Formula & Symmetry & Case & Method & Remark & Result \\
\hline
MgLaCuGa2 & I-4m2 & Pb substituting for Mg, 1 in 5 & HSE06 & - & substitution energy -0.05 eV \\
Fe$_{4}$Co & P$\bar{3}$m1 & Ni$_\text{Fe}$ (site 3 of 4), 12.5% Ni doping & HSE06 & - & density of states within about 0.4 eV of the Fermi level 0.547 states/eV per atom; spin polarisation near the Fermi level -58.65 %; net spin moment of the cell 25.76 μB; largest spin moment on one atom 3.151 μB \\
Ti5CuAl4 & P4/mmm & - & r2SCAN & - & energy of formation -0.38 eV/atom \\
MgGeNb$_{2}$O$_{8}$ & Cm & neutral Mg$_\text{i}$, 36-atom supercell & r2SCAN & - & calculated gap between filled and empty levels 0.267 eV \\
Sr2Rh4Sn3Bi & P-4m2 & neutral Sn-on-Rh antisite (site 2 of 3), 30-atom cell & LDA & - & density of states within about 0.4 eV of the Fermi level 0.590 states/eV per atom \\
TaCaNO2(100) slab & I4/mcm & 8.1 Å film & HSEsol & doubtful: it includes the strain energy of another functional's geometry & surface energy 1.40 J/m2 \\
bridgmanite (MgSiO$_{3}$) & Pnma & In$_\text{Mg}$, site fraction 1/8 & HSE06 & - & substitution energy 6.83 eV \\
Au$_{7}$GaSn$_{2}$Sb$_{2}$ & I4/mmm & neutral Ga$_\text{Sn}$, vs. pure elements, 24 atoms/cell & r2SCAN & - & defect formation energy -0.09 eV \\
Ni3AuIn2 & P-6m2 & neutral In-on-Ni antisite, 36-atom cell, from the pure elements & HSE06 & doubtful: it includes the strain energy of another functional's geometry & defect formation energy 0.18 eV \\
RbBS$_{2}$ & R$\bar{3}$c & - & r2SCAN+D3(BJ)+SOC & doubtful: it includes the strain energy of another functional's geometry & energy of formation -1.08 eV/atom \\
Zr$_{6}$IrSb$_{2}$ & P$\bar{6}$2m & - & TM & - & volume 21.4 Å³/atom \\
LaV2Si2C & P4/mmm & neutral C vacancy, 24-atom cell & r2SCAN & - & density of states within about 0.4 eV of the Fermi level 0.681 states/eV per atom \\
Y4In2O & I4/mmm & - & HSE06 & - & density of states within about 0.4 eV of the Fermi level 0.337 states/eV per atom \\
Ta2CN & P-6m2 & O substituting for N (site 2 of 2), 8.33% O & HSE06 & - & density of states within about 0.4 eV of the Fermi level 0.372 states/eV per atom \\
MgCu$_{8}$In$_{3}$ & P3m1 & Ge$_\text{In}$ (next to 12 Cu, 3 In and 1 Mg), site fraction 1/9 & HSE06 & - & substitution energy 0.60 eV \\
SrCaO4 & C2/m & (010) surface, 7.1 Å film & HSE06 & - & calculated band gap 3.64 eV \\